* ordered MgSn0.5Si0.5N2 (I-42m, no. 121): r²SCAN (remark: signs depend on the cell's orientation) Pockels tensor component r41 (electronic part) -0.09 pm/V, Pockels tensor component r63 (electronic part) -0.08 pm/V
* Al2CuAgO4 (P-6m2, no. 187): r²SCAN (remark: signs depend on the cell's orientation) Pockels tensor component r22 (electronic part) -0.26 pm/V
* BiNb3P6O24 (R3, no. 146): r²SCAN (remark: signs depend on the cell's orientation) Pockels tensor component r33 (electronic part) 0.75 pm/V, Pockels tensor component r11 (electronic part) -0.43 pm/V, Pockels tensor component r13 (electronic part) -0.28 pm/V, Pockels tensor component r22 (electronic part) -0.41 pm/V, Pockels tensor component r41 (electronic part) 0.00 pm/V, Pockels tensor component r51 (electronic part) -0.29 pm/V
* calcium carbonate (P321, no. 150): r²SCAN (remark: signs depend on the cell's orientation) Pockels tensor component r11 (electronic part) -0.48 pm/V, Pockels tensor component r41 (electronic part) 0.00 pm/V
* BaAlF5 (P212121): r²SCAN (remark: signs depend on the cell's orientation) Pockels tensor component r52 (electronic part) 0.11 pm/V, Pockels tensor component r41 (electronic part) 0.11 pm/V, Pockels tensor component r63 (electronic part) 0.11 pm/V
* chalcopyrite lithium indium telluride: r²SCAN and r²SCAN+rVV10 (remark: signs depend on the cell's orientation) Pockels tensor component r63 (electronic part) -4.63 pm/V, Pockels tensor component r41 (electronic part) -4.35 pm/V
* iodosyl trifluoride (P2_12_12_1, no. 19): r²SCAN and r²SCAN+rVV10 (remark: signs depend on the cell's orientation) Pockels tensor component r63 (electronic part) -0.16 pm/V, Pockels tensor component r52 (electronic part) -0.15 pm/V, Pockels tensor component r41 (electronic part) -0.16 pm/V
* strontium lanthanum aluminate (I4mm, no. 107): r²SCAN (remark: signs depend on the cell's orientation) Pockels tensor component r33 (electronic part) -0.83 pm/V, Pockels tensor component r13 (electronic part) 0.58 pm/V, Pockels tensor component r51 (electronic part) 0.57 pm/V
* Ba5OS4 (I4, no. 79): r²SCAN and r²SCAN+rVV10 (remark: signs depend on the cell's orientation) Pockels tensor component r51 (electronic part) 0.11 pm/V, Pockels tensor component r33 (electronic part) -1.27 pm/V, Pockels tensor component r13 (electronic part) 0.11 pm/V, Pockels tensor component r41 (electronic part) 0.00 pm/V
* VAlMg2O6 (R3, no. 146): r²SCAN (remark: signs depend on the cell's orientation) Pockels tensor component r33 (electronic part) -3.01 pm/V, Pockels tensor component r13 (electronic part) 0.91 pm/V, Pockels tensor component r51 (electronic part) 0.91 pm/V, Pockels tensor component r22 (electronic part) 0.99 pm/V, Pockels tensor component r11 (electronic part) 0.23 pm/V, Pockels tensor component r41 (electronic part) 0.00 pm/V
* RhSi3P2 (P1, no. 1): r²SCAN (remark: signs depend on the cell's orientation) Pockels tensor component r33 (electronic part) 2.17 pm/V, Pockels tensor component r53 (electronic part) 0.91 pm/V, Pockels tensor component r31 (electronic part) 0.92 pm/V, Pockels tensor component r12 (electronic part) 0.56 pm/V, Pockels tensor component r32 (electronic part) -0.64 pm/V, Pockels tensor component r43 (electronic part) -0.65 pm/V
* ordered ZnSn0.5Ge0.5N2 (I-4, no. 82): r²SCAN (remark: signs depend on the cell's orientation) Pockels tensor component r51 (electronic part) 0.52 pm/V, Pockels tensor component r13 (electronic part) 0.52 pm/V, Pockels tensor component r63 (electronic part) 0.16 pm/V, Pockels tensor component r41 (electronic part) 0.16 pm/V